Relaxed structures from a DFT study of Si on B's site at the perfect screw dislocation in BN (F-43m)

They can include metastable forms and reference structures, such as a clean host or a free molecule. Learned potentials proposed many of the starting structures, and made any amorphous part.

The defect in the dipole's cell (B287N288Si, charge +1), relaxed in r2SCAN:
576
Lattice="13.5706 -12.5353 1.2763 13.1723 12.5353 -1.2763 0 0 10.2107" pbc="T T T"
N 7.884 5.99 -0.603
B 9.375 6.497 -0.476
N 9.375 8.048 -0.453
N 10.876 3.888 -0.353
N 16.781 6.035 -0.358
B 18.264 6.561 -0.434
N 15.313 3.936 -0.274
B 12.348 4.424 -0.311
B 16.776 4.485 -0.331
N 12.344 5.986 -0.335
B 13.816 6.525 -0.31
N 13.811 8.086 -0.285
B 10.854 8.578 -0.339
B 15.281 8.625 -0.278
N 10.85 10.135 -0.252
N 13.869 1.827 -0.155
B 15.316 2.377 -0.193
N 15.264 10.189 -0.2
B 12.307 10.68 -0.17
N 12.47 -0.289 0.032
N 16.768 -0.278 0.043
B 9.503 0.194 0.009
B 25.103 0.227 0.008
B 2.742 0.284 0.023
B 13.9 0.259 -0.016
Si 18.327 0.321 -0.012
B 16.899 -1.857 0.212
N 8.151 -0.386 0.244
B 7.047 0.386 0.244
N 2.708 1.85 0.168
N 11.047 -2.4 0.253
B 4.159 2.395 0.252
N 4.16 3.95 0.342
B 19.952 -3.92 0.517
N 19.95 -2.346 0.472
B 8.084 -1.859 0.48
N 7.129 1.863 0.508
B 22.044 2.337 0.47
N 22.016 3.895 0.507
B 5.637 4.47 0.46
B 7.131 6.526 0.607
B 6.576 -3.898 0.764
N 6.573 -2.337 0.813
B 21.475 -1.871 0.801
N 20.5 1.862 0.768
B 8.647 2.33 0.793
N 8.639 3.892 0.764
B 19.011 4.49 0.819
N 10.12 5.971 0.845
N 19.013 6.032 0.794
N 5.088 -4.418 0.863
N 17.522 3.973 0.943
B 10.126 4.411 0.866
B 11.599 6.502 0.921
B 16.034 6.552 0.942
N 11.596 8.061 0.949
N 21.555 -0.394 1.022
B 17.506 2.445 1.044
N 13.098 3.908 0.998
B 14.563 4.451 0.993
N 14.562 6.011 0.966
N 16.03 8.11 0.964
B 13.066 8.6 1.003
B 3.551 -1.807 1.083
B 20.478 0.392 1.076
N 11.657 1.799 1.08
N 16.071 1.856 1.11
B 13.111 2.344 1.08
N 13.053 10.163 1.083
B 14.51 10.706 1.12
N 25.851 -0.289 1.245
N 10.288 -0.319 1.343
N 14.649 -0.263 1.313
N 3.497 -0.235 1.253
B 11.71 0.226 1.267
B 22.906 0.194 1.258
B 0.548 0.256 1.293
B 4.921 0.321 1.333
B 16.064 0.283 1.286
B 14.697 -1.839 1.442
N 19.134 -0.253 1.404
N 11.866 -10.735 1.471
B 13.324 -10.194 1.472
N 13.249 -2.375 1.473
B 10.297 -1.879 1.526
N 4.906 1.877 1.526
N 13.304 -8.629 1.554
B 14.772 -8.093 1.56
N 14.765 -6.529 1.588
B 11.803 -6.034 1.632
B 16.237 -5.999 1.614
N 11.797 -4.475 1.605
N 16.23 -4.434 1.593
B 13.263 -3.941 1.552
B 17.706 -3.915 1.638
N 17.69 -2.337 1.563
B 19.187 -1.852 1.634
N 22.806 1.779 1.594
B 10.335 -8.12 1.684
N 10.323 -6.562 1.706
N 8.837 -2.419 1.701
B 6.365 2.407 1.709
N 19.212 -6.513 1.76
B 8.83 -3.949 1.772
N 6.387 3.943 1.784
B 7.333 -5.995 1.947
N 20.702 -4.451 1.876
B 21.26 4.443 1.873
N 7.883 5.991 1.95
N 7.332 -4.444 1.955
N 19.758 3.948 2.042
B 7.883 4.435 1.954
B 22.203 -3.958 2.058
N 22.209 -2.422 2.129
B 19.737 2.419 2.124
B 9.374 6.498 2.076
B 18.262 6.561 2.12
N 9.374 8.049 2.099
B 4.336 -3.894 2.2
B 5.787 -1.794 2.249
N 9.425 1.778 2.228
N 10.875 3.888 2.2
B 12.348 4.424 2.243
B 16.776 4.486 2.23
N 12.343 5.986 2.218
N 16.78 6.036 2.197
B 13.816 6.525 2.243
B 10.852 8.578 2.214
N 4.317 -2.327 2.28
B 23.676 -1.88 2.304
N 18.274 1.878 2.3
B 10.89 2.318 2.28
N 15.311 3.936 2.281
N 13.811 8.086 2.268
B 15.281 8.625 2.275
N 10.848 10.136 2.3
N 13.868 1.827 2.399
B 15.315 2.376 2.368
N 15.264 10.19 2.353
B 12.305 10.68 2.383
N 1.3 -0.262 2.529
N 23.666 -0.319 2.486
N 5.696 -0.207 2.533
B 13.897 0.256 2.545
N 12.467 -0.29 2.587
N 16.863 -0.237 2.587
B 9.503 0.194 2.562
B 25.095 0.226 2.563
B 2.741 0.284 2.576
B 18.29 0.315 2.561
N 14.075 -10.711 2.707
B 15.53 -10.169 2.743
B 12.496 -1.857 2.726
N 2.707 1.85 2.721
B 11.104 -10.215 2.822
N 15.517 -8.606 2.827
N 14.012 -4.452 2.839
B 15.479 -3.92 2.836
N 11.046 -2.401 2.806
N 15.461 -2.35 2.758
B 16.916 -1.819 2.76
N 8.151 -0.387 2.797
B 7.047 0.386 2.797
B 4.159 2.395 2.805
N 11.081 -8.647 2.903
B 12.556 -8.114 2.862
B 16.985 -8.07 2.882
N 12.547 -6.551 2.887
N 16.983 -6.511 2.913
B 14.02 -6.017 2.864
B 11.051 -3.956 2.892
N 4.16 3.95 2.894
B 9.577 -6.033 3.028
B 18.463 -5.99 2.99
N 9.576 -4.485 3.006
N 18.458 -4.427 2.971
N 19.94 -2.349 3.022
B 8.083 -1.859 3.033
B 22.026 2.337 3.032
B 5.637 4.471 3.013
B 19.948 -3.918 3.074
N 7.129 1.863 3.06
N 22.013 3.894 3.061
N 8.084 -6.541 3.154
B 7.131 6.528 3.159
B 6.576 -3.898 3.317
N 20.498 1.866 3.321
B 8.647 2.33 3.345
N 8.639 3.892 3.317
N 19.011 6.029 3.346
N 5.087 -4.418 3.416
N 6.573 -2.337 3.366
B 21.462 -1.864 3.354
B 10.125 4.411 3.418
B 19.006 4.483 3.37
N 10.119 5.972 3.397
N 17.526 3.957 3.487
B 14.563 4.451 3.547
N 14.561 6.012 3.519
B 11.599 6.502 3.473
B 16.034 6.552 3.495
N 11.596 8.062 3.501
N 16.03 8.111 3.518
B 3.551 -1.806 3.636
N 21.52 -0.386 3.58
B 20.42 0.391 3.597
N 11.656 1.799 3.633
B 13.11 2.344 3.633
B 17.518 2.407 3.582
N 13.097 3.909 3.551
B 13.066 8.6 3.555
N 13.053 10.164 3.635
N 16.071 1.854 3.662
B 14.51 10.707 3.672
N 25.847 -0.289 3.798
N 3.497 -0.235 3.806
B 11.709 0.226 3.82
B 22.88 0.196 3.816
B 0.546 0.256 3.845
B 16.098 0.286 3.816
N 10.287 -0.32 3.896
N 14.663 -0.261 3.857
N 19.062 -0.203 3.865
B 4.921 0.321 3.885
N 11.862 -10.736 4.025
B 13.322 -10.195 4.025
N 13.25 -2.373 4.024
B 14.701 -1.832 3.99
N 13.303 -8.629 4.106
B 14.772 -8.092 4.113
N 14.765 -6.528 4.141
N 16.231 -4.43 4.145
B 13.264 -3.938 4.104
N 17.686 -2.329 4.109
B 10.296 -1.879 4.079
B 19.156 -1.806 4.147
N 4.906 1.877 4.078
B 10.332 -8.121 4.237
B 11.802 -6.034 4.184
B 16.237 -5.996 4.166
N 11.797 -4.475 4.157
B 17.705 -3.906 4.189
N 22.799 1.78 4.15
N 10.322 -6.563 4.259
N 19.211 -6.512 4.313
B 8.83 -3.95 4.325
N 8.837 -2.42 4.253
B 6.365 2.407 4.262
N 6.387 3.943 4.337
N 20.7 -4.449 4.427
B 21.258 4.444 4.426
B 7.331 -5.997 4.5
N 7.331 -4.445 4.508
B 7.883 4.435 4.506
N 7.884 5.991 4.501
B 22.201 -3.955 4.61
N 19.757 3.949 4.595
B 9.374 6.499 4.628
N 22.205 -2.419 4.68
B 19.734 2.418 4.671
N 16.781 6.033 4.747
B 18.262 6.56 4.671
N 9.375 8.05 4.65
B 4.335 -3.894 4.752
N 4.317 -2.326 4.832
B 5.787 -1.794 4.801
N 9.425 1.778 4.78
B 10.89 2.318 4.833
N 10.875 3.888 4.752
N 15.312 3.935 4.831
B 12.347 4.424 4.795
B 16.779 4.478 4.776
N 12.343 5.986 4.771
B 13.816 6.525 4.795
N 13.811 8.087 4.82
B 10.853 8.579 4.765
B 15.281 8.626 4.827
B 23.672 -1.878 4.856
N 18.271 1.884 4.853
B 15.318 2.374 4.914
N 10.849 10.137 4.851
N 15.264 10.19 4.905
B 12.306 10.68 4.934
N 23.659 -0.317 5.038
N 13.868 1.827 4.95
N 1.3 -0.261 5.081
N 12.471 -0.289 5.137
N 5.696 -0.207 5.085
N 16.859 -0.232 5.132
B 9.502 0.194 5.115
B 25.091 0.227 5.115
B 2.741 0.284 5.128
B 13.906 0.258 5.09
B 18.284 0.326 5.055
N 14.074 -10.711 5.26
B 15.529 -10.169 5.296
N 15.461 -2.347 5.309
B 12.498 -1.856 5.277
B 16.914 -1.809 5.303
N 8.15 -0.387 5.35
B 7.046 0.386 5.349
N 2.707 1.851 5.273
B 11.099 -10.216 5.375
N 15.517 -8.605 5.379
B 12.555 -8.114 5.414
B 16.985 -8.069 5.434
N 12.547 -6.551 5.439
B 14.02 -6.016 5.416
N 14.013 -4.451 5.392
B 11.051 -3.956 5.444
B 15.48 -3.916 5.387
N 11.047 -2.4 5.358
B 4.159 2.395 5.357
N 4.16 3.951 5.447
N 11.079 -8.647 5.456
N 16.983 -6.509 5.465
B 18.463 -5.987 5.541
N 18.459 -4.423 5.522
B 9.576 -6.032 5.581
N 9.576 -4.485 5.558
B 19.946 -3.909 5.62
N 19.94 -2.339 5.567
B 8.083 -1.86 5.585
N 7.129 1.863 5.613
B 22.025 2.337 5.583
N 22.013 3.896 5.614
B 5.637 4.471 5.565
N 8.084 -6.54 5.707
B 7.132 6.527 5.709
B 6.576 -3.898 5.869
N 6.573 -2.337 5.918
B 21.457 -1.86 5.904
N 20.498 1.87 5.87
B 8.646 2.33 5.898
N 8.638 3.892 5.869
B 19.008 4.485 5.919
N 10.12 5.972 5.95
N 19.012 6.031 5.898
N 5.087 -4.418 5.968
N 17.527 3.96 6.037
B 10.125 4.411 5.97
B 11.599 6.502 6.025
B 16.034 6.552 6.045
N 21.519 -0.383 6.138
B 20.417 0.393 6.125
B 17.521 2.411 6.12
N 13.097 3.909 6.103
B 14.563 4.451 6.096
N 14.561 6.012 6.07
N 11.596 8.062 6.053
N 16.03 8.111 6.069
B 13.066 8.6 6.108
B 3.551 -1.806 6.188
N 11.656 1.8 6.184
N 16.072 1.857 6.212
B 13.11 2.344 6.183
N 13.054 10.164 6.188
B 14.51 10.707 6.225
N 25.848 -0.288 6.349
N 10.287 -0.319 6.447
N 14.664 -0.259 6.407
N 3.497 -0.235 6.358
N 19.058 -0.2 6.379
B 11.709 0.226 6.37
B 22.881 0.197 6.371
B 0.547 0.256 6.396
B 4.921 0.322 6.438
B 16.097 0.291 6.352
B 14.703 -1.83 6.539
N 11.86 -10.736 6.577
B 13.321 -10.195 6.577
N 13.252 -2.372 6.577
B 10.296 -1.879 6.631
N 4.906 1.877 6.631
N 13.302 -8.629 6.659
B 14.772 -8.092 6.665
N 14.765 -6.528 6.693
B 11.802 -6.033 6.737
B 16.238 -5.995 6.718
N 11.798 -4.474 6.71
N 16.232 -4.428 6.697
B 13.265 -3.938 6.656
B 17.707 -3.904 6.739
N 17.688 -2.327 6.66
B 19.151 -1.8 6.68
N 22.8 1.783 6.704
B 10.332 -8.12 6.789
N 10.322 -6.562 6.811
N 8.837 -2.42 6.806
B 6.365 2.407 6.814
N 19.212 -6.512 6.864
B 8.83 -3.95 6.877
N 6.387 3.943 6.889
N 20.704 -4.451 6.977
B 21.262 4.447 6.976
B 7.331 -5.996 7.052
N 7.331 -4.444 7.06
N 19.76 3.952 7.146
B 7.883 4.435 7.058
N 7.884 5.991 7.054
B 22.203 -3.955 7.161
N 22.212 -2.42 7.231
B 19.744 2.423 7.211
B 9.375 6.498 7.18
B 18.263 6.562 7.222
N 9.376 8.049 7.203
B 4.335 -3.894 7.304
N 9.425 1.778 7.333
N 10.875 3.888 7.305
B 12.348 4.424 7.347
B 16.778 4.487 7.322
N 12.343 5.986 7.323
N 16.78 6.037 7.297
B 13.816 6.525 7.347
B 10.854 8.578 7.318
N 4.317 -2.326 7.385
B 23.677 -1.879 7.406
B 5.787 -1.794 7.354
N 18.275 1.89 7.4
B 10.89 2.318 7.385
N 15.312 3.937 7.382
N 13.811 8.086 7.373
B 15.281 8.625 7.379
N 10.851 10.136 7.404
N 13.868 1.827 7.501
B 15.315 2.377 7.46
N 15.264 10.19 7.458
B 12.308 10.68 7.487
N 1.3 -0.261 7.633
N 23.668 -0.317 7.588
N 5.696 -0.207 7.638
B 13.899 0.259 7.636
B 18.284 0.339 7.555
N 12.468 -0.289 7.687
N 16.865 -0.23 7.684
B 9.503 0.194 7.667
B 25.097 0.227 7.665
B 2.742 0.284 7.681
N 14.075 -10.711 7.812
B 15.53 -10.169 7.848
B 12.497 -1.856 7.828
N 2.708 1.851 7.825
B 11.1 -10.215 7.927
N 15.517 -8.605 7.931
N 14.014 -4.451 7.944
B 15.481 -3.918 7.939
N 11.047 -2.4 7.911
N 15.464 -2.346 7.862
B 16.918 -1.81 7.852
N 8.151 -0.386 7.902
B 7.047 0.386 7.902
B 4.159 2.395 7.909
N 11.08 -8.646 8.008
B 12.556 -8.113 7.967
B 16.985 -8.069 7.987
N 12.547 -6.55 7.992
N 16.984 -6.51 8.017
B 14.02 -6.016 7.969
B 11.051 -3.956 7.997
N 4.16 3.95 7.999
B 9.578 -6.031 8.133
B 18.463 -5.989 8.093
N 9.576 -4.484 8.111
N 18.461 -4.425 8.074
N 19.957 -2.359 8.122
B 8.084 -1.859 8.137
B 22.039 2.343 8.13
B 5.638 4.47 8.117
B 19.954 -3.919 8.17
N 7.129 1.863 8.165
N 22.018 3.901 8.165
N 8.085 -6.538 8.259
B 7.132 6.526 8.264
B 6.576 -3.897 8.422
N 20.513 1.876 8.415
N 8.639 3.892 8.422
N 5.088 -4.417 8.521
N 6.573 -2.337 8.471
B 21.474 -1.869 8.459
B 8.647 2.33 8.45
B 10.126 4.411 8.523
B 19.013 4.491 8.467
N 10.12 5.971 8.503
N 19.013 6.033 8.45
B 20.476 0.393 8.63
B 17.513 2.442 8.65
N 17.524 3.973 8.582
B 14.563 4.451 8.649
N 14.562 6.011 8.623
B 11.599 6.502 8.578
B 16.035 6.552 8.598
N 11.596 8.061 8.606
N 16.031 8.111 8.622
B 3.551 -1.806 8.741
N 21.556 -0.392 8.698
N 11.657 1.8 8.737
B 13.11 2.344 8.736
N 13.098 3.909 8.656
B 13.066 8.6 8.661
N 13.054 10.163 8.741
N 16.072 1.859 8.764
B 14.51 10.706 8.778
N 25.851 -0.288 8.901
N 3.497 -0.235 8.911
N 19.14 -0.226 8.854
B 11.71 0.226 8.923
B 22.904 0.194 8.925
B 0.549 0.256 8.949
B 16.069 0.293 8.885
N 10.288 -0.319 9
N 14.653 -0.26 8.952
B 4.922 0.322 8.991
N 11.863 -10.735 9.129
B 13.323 -10.195 9.129
N 13.251 -2.374 9.129
B 14.698 -1.835 9.09
N 13.303 -8.629 9.211
B 14.772 -8.092 9.218
N 14.765 -6.529 9.246
N 16.232 -4.431 9.25
B 13.264 -3.94 9.209
N 17.693 -2.329 9.218
B 10.297 -1.879 9.183
B 19.182 -1.853 9.244
N 4.906 1.877 9.183
B 10.335 -8.118 9.342
B 11.803 -6.033 9.289
B 16.238 -5.998 9.271
N 11.798 -4.474 9.262
B 17.709 -3.914 9.293
N 22.806 1.783 9.255
N 10.324 -6.561 9.364
N 19.212 -6.513 9.417
B 8.831 -3.949 9.43
N 8.837 -2.419 9.359
B 6.365 2.407 9.367
N 6.387 3.943 9.442
N 20.704 -4.453 9.533
B 21.269 4.454 9.528
B 7.333 -5.993 9.604
N 7.332 -4.443 9.613
B 7.884 4.435 9.612
B 22.205 -3.959 9.715
N 19.773 3.965 9.697
N 22.215 -2.425 9.787
B 19.773 2.451 9.758
B 4.336 -3.894 9.857
N 4.317 -2.326 9.938
B 5.787 -1.794 9.907
N 9.425 1.778 9.886
N 18.278 1.993 9.935
B 10.89 2.318 9.938
B 23.681 -1.881 9.961
N 23.679 -0.318 10.143
N 1.3 -0.262 10.186
N 5.696 -0.207 10.191
N 14.076 -10.711 10.365
B 15.53 -10.169 10.401
N 15.453 -2.365 10.418
B 12.498 -1.857 10.382
B 11.105 -10.214 10.48
N 15.517 -8.605 10.484
B 12.557 -8.114 10.52
B 16.986 -8.07 10.54
N 12.547 -6.552 10.545
B 14.019 -6.019 10.522
N 14.01 -4.456 10.497
B 11.052 -3.955 10.55
B 15.474 -3.929 10.494
N 11.082 -8.646 10.561
N 16.984 -6.51 10.57
B 18.464 -5.991 10.647
N 18.46 -4.427 10.628
B 9.58 -6.029 10.686
N 9.577 -4.483 10.664
N 8.089 -6.534 10.811
